Calculated properties

tetragonal yttrium ruthenium silicide (YRuSi) in P4/nmm, at the lattice parameters of YNiSi by r2SCAN → average nearest-neighbor distance ⟨dNN⟩ 2.564 Å, average of the 4 shortest interatomic distances from the Ru site 2.383 Å
tetragonal indium gallium aluminum arsenide (In2GaAl3As6) in P-4m2, at the lattice parameters of In2GaAl3Sb6 by r2SCAN → average nearest-neighbor distance ⟨dNN⟩ 2.700 Å, average of the 4 shortest interatomic distances from the As site 2.727 Å
tetragonal cadmium mercury zinc selenide (CdHgZn2Se4) in P-42m, [110], [001] shear strain component = +4.5% by HSE06 → average nearest-neighbor distance ⟨dNN⟩ 2.519 Å, smallest first-neighbour distance of cadmium 2.634 Å, largest Cd–ligand distance in the first coordination shell 2.655 Å
BaLa2HfO6 in R3, on the lattice of SrLa2HfO6 by PBEsol → average nearest-neighbor distance ⟨dNN⟩ 2.173 Å, average of the 6 shortest interatomic distances from the Ba site 2.615 Å
Pd5Sn7 in I4mm, -4.5% uniaxial strain along [100], other dimensions held by r2SCAN → average nearest-neighbor distance ⟨dNN⟩ 2.640 Å, smallest first-neighbour distance of palladium 2.536 Å, largest Pd–ligand distance in the first coordination shell 3.142 Å
trigonal strontium tin fluoride (SrSnF6) in P312, [11-20], [1-100] shear strain component = +1.8% by r2SCAN → average nearest-neighbor distance ⟨dNN⟩ 2.029 Å, smallest first-neighbour distance of tin 1.972 Å, largest Sn–ligand distance in the first coordination shell 1.974 Å
trigonal titanium carbide (Ti3C2) in P-3m1, at the lattice parameters of Zr3C2 by r2SCAN → average nearest-neighbor distance ⟨dNN⟩ 2.190 Å, mean first-shell distance at the Ti site 2.251 Å
FeB-type HfSi in Pnma, [010], [100] shear strain component = +1.12% by r2SCAN → average nearest-neighbor distance ⟨dNN⟩ 2.568 Å, smallest first-neighbour distance of silicon 2.448 Å, largest Si–ligand distance in the first coordination shell 2.878 Å